DFT results

With PET-OMat-S (machine-learned potential), we obtain for BiLiMg(110) [No. 216] (4.6 Å film) (remark: doubtful: the cells may differ in a second way, such as a distortion that only some of them made, so their differences needn't come from the stated change) a surface energy of 0.2 J/m².
Calculations on trigonal Te(0001) [No. 152] (11.9 Å film) with MS2 (remark: doubtful: it includes the strain energy of another functional's geometry) yield a surface energy of 0.4 J/m².
With GGA-PBEsol, we obtain for RuTiO4(100) [No. 65] (6.5 Å film) a surface energy of 1.0 J/m².
Calculations on alpha-CrSr2O4(001) (12.7 Å film) with GGA-PBEsol (remark: doubtful: it includes the strain energy of another functional's geometry) yield a surface energy of 0.7 J/m².
Calculations on Sc3Y2N5(010) [No. 71] (7.0 Å film) with GGA-PBEsol yield a surface energy of 1.2 J/m².
With SevenNet-l3i5 (machine-learned potential), we obtain for wolframite-type WZnO4(010) (17.5 Å film) a surface energy of 0.3 J/m².
With PET-OMat-S (machine-learned potential), we obtain for Fe2GdSb2(101) [No. 139] (3.8 Å film) a surface energy of 0.7 J/m².
With SevenNet-0 (machine-learned potential), we obtain for ZrCaSb2(11-20) [No. 166] (4.2 Å film) a surface energy of 0.7 J/m².